Simulation summary

When AlPd2Mn (P4/mmm, no. 123) is calculated with DFT-PBEsol (remark: not the ground state), the formation energy is -0.52 eV per atom.

When CaB2O3F2 (P31m, no. 157) is calculated with DFT-HSE06, the mean atomic volume is 9.5 Å3/atom.

When C2H12F6N6Ti (C2/m, no. 12) (under an applied pressure of 8 GPa) is calculated with PET-OMat-S+D3(BJ) (machine-learned potential), the mean atomic volume is 7.3 Å3/atom.

We ran DFT-r2SCAN on MnLuLi2Se4 (P2/m, no. 10) and found that its calculated E_gap is 0.00 eV.